Crystal	Symmetry	System	Theory	Remark	Result
reaction Ir(C2H4)2(Cp)* → Ir(C2H4)2* + (Cp)* on Ir(111) precovered with 1.2 (Cp) per nm²	-	1.61 nm² cell	RPBE//rev-vdW-DF2	any barrier to entering the layer is left out; DFT didn't follow the whole path	energy of the activated complex relative to the reactant in the gas phase 2.05 eV
NH₂* + O* → NH* + OH* on Ti₅Si₃(0001) (Si/Ti termination)	-	-	r2SCAN+rVV10//rev-vdW-DF2	not checked against measurements; run without spin, with rev-vdW-DF2's change with spin added; the program warned about an electronic state; an adsorbed atom has sunk below the surface	Δ_rE for separately adsorbed species 0.62 eV
HF₂⁻-induced splitting of MoO₂(OH)-OMoO₂OH (MoO₃ model cluster) at its Mo–O bond under aqueous conditions	-	4 further explicit waters, etchant at 1 mol/L, a path on which the metal first binds the new group	PBE0-D3(BJ)/SMD//B3LYP-D4	this method missed its lab check; the change with temperature is unreliable; the metal has fewer neighbors than in many solids, so may react far more easily than its film; the metal may hold too few waters; ωB97M-V's barriers on metals are below measured ones; forms with a further bridge, which can be much lower, were left out	common logarithm of the transition-state theory (TST) rate per bond per second in 1 molar etchant at 80 °C 8.6
beta-silicon nitride	P6₃/m, hexagonal	Ti-B pair (Ti_Si–B_Si), charge 0, spin 1/2, about Cs symmetry, nucleus: Ti with 4 N at 1.86 to 1.96 Å, part of the defect, 1.96 Å from the atom with the most spin	DD-PBE0 on HSE06 geometries	not checked against measurements	quadrupole coupling constant eQV_zz/h for titanium-47 20.7 MHz
a-In–Ga–Zn–O with cation ratio In:Ga:Zn = 1:3:6	-	Zn atom (bonded to 4 O; 2.75 Å from the defect) at an O vacancy (charge +2; the missing O was bonded to 1 Ga and 3 Zn; nearest metals Ga at 2.0 Å, Zn at 2.1 Å, Zn at 2.7 Å, Zn at 2.8 Å and Ga at 3.4 Å)	r2SCAN meta-GGA	not checked against measurements; a learned potential made the glass; without the cell's charged background, about 0.2 eV higher per unit of positive charge; with the core hole its sign may differ	ΔE_B(Zn 1s, initial state) with respect to the pristine-film Zn average 0.26 eV; defect-induced initial-state shift in the Zn 1s binding energy of the same atom 0.27 eV
amorphous InGaZnO4 of low density (5.24 g/cm³)	-	O atom (bonded to 2 Ga and 1 Zn; 2.98 Å from the defect) at an O vacancy with one H 2.8 Å away (charge -1; as H on metal; the missing O was bonded to 2 Ga and 2 Zn; the metals nearest to the vacant site are Ga at 1.5 Å, Ga at 1.6 Å, Zn at 2.5 Å, Zn at 2.8 Å and Ga at 3.6 Å)	HSE06 on r2SCAN geometries	such values missed their lab check; a learned potential made the glass; metals trap two of the electrons, and in HSE06 such forms are almost never as stable as charge +1	nuclear quadrupole coupling constant C_Q of ¹⁷O 5.54 MHz
β-ZrF₄ (1̄11) facet	-	reaction ZrH3* + F* + H2(g) → ZrH4* + HF(g) at a top Zr atom (originally bonded to 6 F), 1.80 nm² cell	ωB97M-V//r2SCAN+rVV10	not checked against measurements	energy change on ligand uptake 1.46 eV
amorphous In-Zn mixed oxide with a molar In-to-Zn ratio of 1:5	-	O atom (bonded to 2 In and 2 Zn; 3.35 Å from the defect) at an O vacancy (charge 0; the missing O was bonded to 2 In and 2 Zn; nearest metals In at 1.2 Å, Zn at 2.0 Å, In at 2.5 Å, Zn at 2.7 Å and Zn at 3.6 Å)	HSE06 on r2SCAN geometries	such values missed their lab check; a learned potential made the glass	nuclear quadrupole coupling constant C_Q of ¹⁷O 4.37 MHz
gas-phase ligand-exchange reaction TaHF₄ + SiH₄ → TaH₂F₃ + SiH₃F	-	-	ωB97M-V//ωB97X-D3(BJ)	not checked against measurements	enthalpy change from reactants to products at 298 K 61.9 kJ mol⁻¹; Gibbs free energy of reaction at 100 °C and 1 bar 56.7 kJ mol⁻¹; Gibbs free energy of reaction at 200 °C and 1 bar 55.5 kJ mol⁻¹; Gibbs free energy of reaction at 300 °C and 1 bar 54.2 kJ mol⁻¹; Gibbs free energy of reaction at 400 °C and 1 bar 53.0 kJ mol⁻¹
dissociation of WO₂Cl₂* into WO₂Cl* and Cl* on the Si-terminated (112) surface of tetragonal WSi₂ precovered with 14.5 Si/nm²	-	1.24 nm² cell	rev-vdW-DF2	the search may have missed a lower arrangement of the layer	W-Cl separation at the saddle point for the dissociating bond 2.92 angstrom; magnitude of the imaginary vibrational wavenumber at the saddle point, slab kept rigid 32 cm⁻¹; transition-state net Bader charge of the adsorbate -2.31 e; ΔE_ZPE‡ for the forward reaction -0.01 eV
2H-molybdenum disulfide	P6₃/mmc, hexagonal	C-C pair (C_S–C_S), 2H polytype, at the measured lattice, charge -1, D3h symmetry, local vibrational mode: the 3rd highest of 5, shared by the defect's C and C, 2-fold degenerate	RPBE	-	mode frequency (harmonic) 631 cm⁻¹
monoclinic hafnium oxide	P2₁/c, monoclinic	O-site As, on the 4e site with 3 Hf + 1 O neighbours at a mean 2.19 Å	HSE06 hybrid DFT	a further charge may be stable; not checked against measurements	highest stable charge state 7 e
amorphous In-Zn mixed oxide with a molar In-to-Zn ratio of 1:2	-	In atom (with a share of the trapped electrons; neighbours O at 2.14, 2.15, 2.19 and 2.43 Å; nearest metal Zn at 2.61 Å; 1.64 Å from the defect) at an O vacancy (charge 0; the missing O was bonded to 1 In and 3 Zn; nearest metals Zn at 1.6 Å, In at 1.6 Å, Zn at 2.2 Å, Zn at 2.8 Å and In at 3.3 Å)	HSE06 on r2SCAN geometries	such values missed their lab check, which had only other elements; a learned potential made the glass; it may ionize in a larger cell	¹¹⁵In NMR quadrupolar coupling parameter C_Q -254 MHz; EFG tensor asymmetry 0.55
Cr/Rh(100) (single adatom)	-	-	RPBE	the same calculation in r2SCAN+rVV10 missed its lab check on metal adatoms; functionals disagree on its spin	adsorption energy relative to the free atom (negative = bound) -3.173 eV
monoclinic ZrO2	P21/c	Ti on Zr's site, net spin 1 μB at charge -1 and 2 μB at charge -2	HSE06 hybrid DFT	-	configuration-coordinate difference ΔQ between the q = -1 and q = -2 equilibrium geometries 1.31 amu^½ Å; largest single-atom relaxation between charge states -1 and -2 0.12 angstrom
wurtzite AlN	P63mc	Mg on Al's site next to Ti on Al's site, charge -1, spin 1/2, about Cs symmetry, nucleus: Al with 4 N at 1.87 to 1.91 Å, 3.18 Å from the atom with the most spin, mean of 2 alike	DD-PBE0 on HSE06 geometries	the isotropic part lacks core polarization	isotropic component of the aluminum-27 hyperfine interaction 9.55 MHz; ²⁷Al anisotropic hyperfine constant b (A∥ = a + 2b) 0.95 MHz
germanium-I	-	substitutional Hg, at the measured lattice, charge -1, spin 1/2, about Cs symmetry, nucleus: Ge with 4 Ge at 2.45 Å, 3.94 Å from the atom with the most spin, mean of 2 alike	DD-PBE0 on HSE06 geometries	probably depends on the cell's size; sensitive to the k-mesh	spin-up minus spin-down electron count in the atom's Voronoi cell 0.030 electrons
Si4O5N2 on Si(001)	-	Si atom (bonded to 3 Si at 2.37 to 2.44 Å; 3.2 Å from the defect's centre; 0.8 Å into the Si from the interface) at an O vacancy with added H (charge -1; 2.1 Å into the amorphous Si4O5N2 from the interface) in a stack	HSE06 ΔSCF	atoms' shifts narrowly missed their lab check; one small model of the interface; the frozen core made Si's shifts 12% too large in test molecules	Si 2p chemical shift relative to the same atom in the absence of the defect -2.41 eV
clean W(110)	-	band of the bend of CH bonded to two C and two W (mixed with the C-C stretch of CH bonded to two C and W; one mode per cell) at the reacting site after the step aniline → NHPh* + H* (aniline dissociates at a bond to H), 1.1 nm² cell	r2SCAN+rVV10	such values missed their lab check in r2SCAN+rVV10; the product may have lower forms	harmonic normal-mode frequency 854 cm⁻¹
a-In–Ga–Zn–O with cation ratio In:Ga:Zn = 2:1:2	-	O atom (bonded to 1 In, 1 Ga and 1 Zn; 3.22 Å from the defect) at an O vacancy (charge +2; the missing O was bonded to 3 In; nearest metals In at 2.3 Å, In at 2.4 Å, In at 2.5 Å, Zn at 3.2 Å and In at 3.4 Å)	LAK on r2SCAN geometries	such values missed their lab check; a learned potential made the glass; includes a lasting rearrangement of the glass	nuclear quadrupole coupling constant C_Q of ¹⁷O 4.73 MHz
amorphous In-Ga mixed oxide with a molar In-to-Ga ratio of 1:2	-	Ga atom (bonded to 4 O; 3.63 Å from the defect) at an O vacancy with one H 3.4 Å away (charge +1; as H on metal; the missing O was bonded to 1 In and 3 Ga; the metals nearest to the vacant site are Ga at 1.8 Å, Ga at 2.0 Å, Ga at 2.2 Å, In at 2.7 Å and Ga at 3.3 Å)	r2SCAN meta-GGA	not checked against measurements; a learned potential made the glass; without the cell's charged background, about 0.2 eV higher per unit of positive charge; with the core hole its sign may differ	ΔE_B(Ga 1s, initial state) with respect to the pristine-film Ga average -0.15 eV; defect-induced initial-state shift in the Ga 1s binding energy of the same atom -0.05 eV
adsorbed titanium cluster of 3 atoms on single-layer MoSe₂	-	unreacted with the surface	rev-vdW-DF2	the same calculation in r2SCAN+rVV10 missed its lab check; rests on an intact structure that is metastable against reacting with the surface	energy of the non-flat (heaped or upright) geometry referenced to the flat-lying geometry 2.30 eV
Mo vacancy on Si-terminated C11b MoSi₂(101)	-	ideal cut, lowest-energy termination	r2SCAN meta-GGA	not checked against measurements; its lowest form is Si vacancy plus Si on Mo's site; may depend on the cell's size; uses lower magnetic states in which it wasn't relaxed; this ideal face wouldn't be stable in equilibrium; may not be converged with the cell's size	effective energy of formation at 300 °C with respect to the bulk stoichiometric crystal 0.55 eV
Cu(cyclo[CCHCHCHCH]) adsorbed on Al/Cu-terminated η2-CuAl(001) (axes b < c < a)	-	-	rev-vdW-DF2	-	shortest bond between an Cu atom of the adsorbate and an Cu atom of the surface 2.38 angstrom; shortest Cu-Al distance (adsorbate Cu, surface Al) 2.50 angstrom; shortest C-Al distance (adsorbate C, surface Al) 1.97 angstrom; maximum Cu-C bond length within the adsorbate 2.29 angstrom; maximum C-C bond length within the adsorbate 1.44 angstrom
perovskite-phase SrHfO₃ with 2 bismuth substituted for strontium and 1 strontium vacancy for every 8 formula units	-	lowest arrangement found, stress-free, space group Pm, pseudocubic axes a ≤ b ≤ c	DFT (PBEsol)	the same calculation in PBEsol on the r2SCAN+rVV10 structure missed its lab check	ε_∞,aa 4.91; high-frequency dielectric constant along b 4.64; high-frequency dielectric constant along c 4.80
isolated neutral Lu–Lu diatomic system	-	lowest electronic state found, relative to the separate atoms	scalar-relativistic MP2	not checked against measurements	two-body interaction energy at 1.1 Å separation 148.9 eV; two-body interaction energy at 1.2 Å separation 92.61 eV; two-body interaction energy at 1.3 Å separation 58.45 eV; two-body interaction energy at 1.4 Å separation 37.13 eV; two-body interaction energy at 2 Å separation 2.404 eV; two-body interaction energy at 2.2 Å separation 0.892 eV
the reaction Ru(EtCp)* + O* → Ru(cyclo[C(CHCH3)CHCHCHCH])* + OH* on Ru(0001)	-	-	harmonic transition-state theory on rev-vdW-DF2	this method missed its lab check on barriers; an adsorbate's ring lies on the surface, and has nearly left its metal; the barrier may be too low, as DFT didn't follow the whole path	lg(k_rev/s⁻¹) at 300 °C, site-normalised, unit coverages 5.9
three-coordinated Si defect (2 × Si, 1 × O neighbors) near the interface of Si(001) with HfSiO₄	-	0.7 Å into the Si from interface 1, the upper (001) face of Si against HfSiO4, total charge +1, reaction: Si-H + H on an anion → bare Si + H2	HSE06 + transition-state theory with a kT/h prefactor	one path at one site in one model; this method missed its lab check	log10 of the reverse-reaction rate per second with zero-point vibrational energy correction, 125 °C 11.0; log10 of the reverse-reaction rate per second with zero-point vibrational energy correction, 400 °C 12.0
rutile GeO2	P42/mnm	As on Ge's site next to interstitial H, charge 0, C1 symmetry, local vibrational mode: the 2nd highest of 2, a bend or wag of H across its bond to O	r2SCAN meta-GGA	-	deuterium isotopic shift Δν in the harmonic approximation (D substituted for the defect H) -354.7 cm⁻¹; ν(H)/ν(D) (harmonic, H → D at the defect) 1.369; change in harmonic vibrational frequency on ¹⁸O labelling of one ¹⁶O lying 0.98 Å from the H of the defect -2.6 cm⁻¹
amorphous SiO₂ surface bearing 4.1 OH groups per nm²	-	reaction O-H* + O-ZnCl* → (O)2Zn* + HCl (later ligand exchange; following O-H* + ZnCl2 → O-ZnCl* + HCl; the grafted Zn is bonded to one O and one OH of the surface), 1.45 nm² cell	RPBE//r2SCAN+rVV10	not checked against measurements; one patch of a glass that a learned potential made	reaction energy to the separated products at the best site found 1.63 eV
otherwise H-covered Si(110)	-	band of the bend of SiH bonded to three Si (4 modes per cell) at the reacting site after the step SiHCl3(g) → SiHCl2* + Cl* (at two bonded surface atoms (bare Ge and bare Ge)), 1.3 nm² cell	DFT (PBEsol)	not checked against measurements; the product may have lower forms; rough, from few k-points	total in-plane IR intensity per cell (both components added) 730 km/mol
initially bare Al(100), after adsorbing 0.8 N per nm²	-	removal of one surface atom as Al(g), 1.27 nm² cell	rev-vdW-DF2//r2SCAN+rVV10	not checked against measurements; a rebuilt layer, which a real surface needn't reach; an upper bound	removal energy at the easiest site found, with any ligands taken from the surface 4.22 eV